Calculated properties

- Ba2MgAg3Zn4 in P-4m2, neutral Ag vacancy (4-fold site), 30-atom cell: r2SCAN DOS near EF (about ±0.4 eV) 0.555 states/eV per atom
- Cu5Mg in P6/mmm, Zn incorporated on the Mg sublattice, 1 of 6 replaced: HSE06 DOS near EF (about ±0.4 eV) 0.271 states/eV per atom
- SnHfSe2Te2 in P-3m1: revTPSS DOS near EF (about ±0.4 eV) 0.183 states/eV per atom
- TaWGe in P31m, Mo substituting for Ta, 1 in 9: HSE06 DOS near EF (about ±0.4 eV) 0.254 states/eV per atom
- MoV in Fd-3m: PBEsol DOS near EF (about ±0.4 eV) 0.842 states/eV per atom
- Au6MgGe in P4/mmm: r2SCAN DOS near EF (about ±0.4 eV) 0.338 states/eV per atom
- Ga3IrMg3Ge2 in P31m, Sb incorporated on the Ge sublattice, 1 of 6 replaced: HSE06 DOS near EF (about ±0.4 eV) 0.265 states/eV per atom
- AlCu5Ag6 in Amm2, neutral interstitial O atom, 36-atom simulation cell: LDA DOS near EF (about ±0.4 eV) 0.284 states/eV per atom
- InCu2 in Fd-3m, neutral interstitial B atom, 24-atom simulation cell: PBEsol DOS near EF (about ±0.4 eV) 0.224 states/eV per atom
- WVNb2C3 in R3m, neutral Nb antisite on the W site, 28-atom simulation cell: rMS-RPBEl DOS near EF (about ±0.4 eV) 0.379 states/eV per atom
- Ga2Pd9Ta in P4/mmm, neutral Pd antisite on the Ta site, 48-atom simulation cell: rev-vdW-DF2 (remark: doubtful: the cells may differ in a second way, such as a distortion that only some of them made, so their differences needn't come from the stated change) DOS near EF (about ±0.4 eV) 0.641 states/eV per atom
- Ba4PtP in C2/c: r2SCAN+SOC DOS near EF (about ±0.4 eV) 0.788 states/eV per atom
- Pd3Pt2Ba8 in C2/m, neutral Pt antisite on the Pd site (site 2 of 2), 26-atom simulation cell: optB88-vdW DOS near EF (about ±0.4 eV) 0.516 states/eV per atom
- PdSrAs in P63/mmc, Co incorporated on the Pd sublattice, 1 of 8 replaced: HSE06 (remark: doubtful) DOS near EF (about ±0.4 eV) 0.246 states/eV per atom
- YPtSi in Pnma, Hf substituting for Y, 1 in 8: optB88-vdW DOS near EF (about ±0.4 eV) 0.394 states/eV per atom
- Fe2MnScC in P4/mmm, neutral interstitial H atom, 40-atom simulation cell: PBEsol DOS near EF (about ±0.4 eV) 0.923 states/eV per atom, net spin magnetization integrated over the cell 0.000 μ_B, maximum atom-resolved spin moment 1.433 μ_B
- Co2Fe7Mn5Ge2 in Pm: r2SCAN DOS near EF (about ±0.4 eV) 0.692 states/eV per atom, spin polarization around the Fermi energy -9.78 %, maximum atom-resolved spin moment 3.314 μ_B, enthalpy of mixing ΔH_mix from the R-3m end members Fe6CoGe and Mn6CoGe -1.598 meV/atom
- hexagonal hafnium diboride: HSE06 DOS near EF (about ±0.4 eV) 0.076 states/eV per atom
- SnFe2Mn in R-3m: BEEF-vdW (remark: doubtful) DOS near EF (about ±0.4 eV) 0.936 states/eV per atom, maximum atom-resolved spin moment 2.769 μ_B
- Cr3Si-type SnMo3: HSE12s DOS near EF (about ±0.4 eV) 0.462 states/eV per atom
- RuNb5 in C2/m, Sc incorporated on the Nb sublattice (site 1 of 3), 1 of 20 replaced: HSE06 DOS near EF (about ±0.4 eV) 0.716 states/eV per atom
- Rh4CaP3 in P4/mmm, neutral Rh vacancy, 32-atom simulation cell: optB88-vdW DOS near EF (about ±0.4 eV) 0.392 states/eV per atom
- Ge4Si9C in Cm, neutral Si vacancy (site 9 of 9), 28-atom cell: r2SCAN DOS near EF (about ±0.4 eV) 0.158 states/eV per atom
- IrPt4 in I4/m: vdW-DF DOS near EF (about ±0.4 eV) 1.436 states/eV per atom